Simulation summary

Ta4W in I4/m / DFT (r2SCAN) / mass density 17.15 g cm⁻³ / energy above the convex hull of competing phases 1 meV per atom / cohesive energy Ec 8.01 eV/atom / DOS at the Fermi level 1.01 per eV per atom
Al2Te2S in Cmc21 / r²SCAN+rVV10 / mass density 3.94 g cm⁻³ / energy above the convex hull of competing phases 54 meV per atom / cohesive energy Ec 3.84 eV/atom
NiGaF5 in C2/c / r²SCAN+U / mass density 4.55 g cm⁻³ / energy above the convex hull of competing phases 79 meV per atom
Mn3MoO6 in Ia-3 / r²SCAN+U / mass density 5.29 g cm⁻³ / energy above the convex hull of competing phases 38 meV per atom / DOS at the Fermi level 0.12 per eV per atom
Bi2O3 in P3121 / DFT (r2SCAN) / mass density 7.98 g cm⁻³ / energy above the convex hull of competing phases 109 meV per atom / cohesive energy Ec 3.79 eV/atom; vs lab value: Bi2O3 (P21/c): cohesive energy 3.61 eV per atom (heats of formation); Bi2O3 (bismite, P21/c): density 9200 kg/m³ (298 K)
MgMoO in P4/mmm / DFT (r2SCAN) / mass density 6.40 g cm⁻³ / energy above the convex hull of competing phases 230 meV per atom / cohesive energy Ec 5.15 eV/atom / DOS at the Fermi level 0.28 per eV per atom
Pb4OSe3 in Pm-3m / r²SCAN+rVV10 / mass density 8.42 g cm⁻³ / energy above the convex hull of competing phases 270 meV per atom / cohesive energy Ec 3.47 eV/atom / DOS at the Fermi level 0.05 per eV per atom
SrZnAl2S5 in P21/c / DFT (r2SCAN) / mass density 2.95 g cm⁻³ / energy above the convex hull of competing phases 56 meV per atom / cohesive energy Ec 4.29 eV/atom
Ti2Mn3Al in P63/mmc, ISPIN = 1 / DFT (r2SCAN) / mass density 6.11 g cm⁻³ / cohesive energy Ec 3.89 eV/atom / DOS at the Fermi level 0.566 per eV per atom
Sc20Mn3Ni4 in Amm2 / DFT (r2SCAN) / mass density 3.82 g cm⁻³ / cohesive energy Ec 4.18 eV/atom / DOS at the Fermi level 1.067 per eV per atom
Ba2Mg3O5 in Cmc21 / DFT (r2SCAN) / mass density 4.89 g cm⁻³ / energy above the convex hull of competing phases 45 meV per atom / cohesive energy Ec 5.18 eV/atom
Cs4InSn2Bi in C2/c / DFT (r2SCAN) / mass density 4.74 g cm⁻³ / energy above the convex hull of competing phases 44 meV per atom / cohesive energy Ec 2.15 eV/atom
In2IrO5 in P21/c / DFT (r2SCAN) / mass density 8.94 g cm⁻³ / energy above the convex hull of competing phases 133 meV per atom / cohesive energy Ec 4.65 eV/atom / DOS at the Fermi level 0.24 per eV per atom
AlMo4N5 in R-3m / DFT (r2SCAN) / mass density 8.24 g cm⁻³ / energy above the convex hull of competing phases 103 meV per atom / cohesive energy Ec 5.66 eV/atom / DOS at the Fermi level 0.25 per eV per atom
Ca2RuO3(OH)3 in R3 / r²SCAN+rVV10 / mass density 3.67 g cm⁻³ / energy above the convex hull of competing phases 32 meV per atom / cohesive energy Ec 4.82 eV/atom
Ta3GaC2 in P63/mmc / DFT (r2SCAN) / mass density 13.45 g cm⁻³ / energy above the convex hull of competing phases -7 meV per atom / cohesive energy Ec 7.59 eV/atom / DOS at the Fermi level 0.08 per eV per atom
CdGa2Sb2Te in Imm2 / DFT (r2SCAN) / mass density 5.59 g cm⁻³ / energy above the convex hull of competing phases 44 meV per atom
Sr4O2(SO4)S in P1 / DFT (r2SCAN) / mass density 3.92 g cm⁻³
MgBeS2 in P3m1 / r²SCAN+rVV10 / mass density 2.43 g cm⁻³ / energy above the convex hull of competing phases 176 meV per atom / cohesive energy Ec 4.26 eV/atom
Ni2P2O7 (nickel pyrophosphate) in C2/m / r²SCAN+U / mass density 4.18 g cm⁻³ / energy above the convex hull of competing phases 10 meV per atom; vs lab value: density 4.1698 g/cm³ (β, single crystal, 853 K, X-ray density, high-temperature Weissenberg X-ray)
MoNi4 in I4/m / DFT (r2SCAN) / mass density 9.70 g cm⁻³ / cohesive energy Ec 4.89 eV/atom / DOS at the Fermi level 1.064 per eV per atom
Be4AlC2N in P63mc / r²SCAN+rVV10 / mass density 2.72 g cm⁻³ / energy above the convex hull of competing phases 67 meV per atom / cohesive energy Ec 5.51 eV/atom
Mn2Co12P7 in R-3 / DFT (r2SCAN) / mass density 7.14 g cm⁻³ / energy above the convex hull of competing phases 70 meV per atom / cohesive energy Ec 4.58 eV/atom / DOS at the Fermi level 0.40 per eV per atom
Bi2SiTe5 in P1 / r²SCAN+rVV10 / mass density 6.60 g cm⁻³ / energy above the convex hull of competing phases 18 meV per atom / cohesive energy Ec 3.01 eV/atom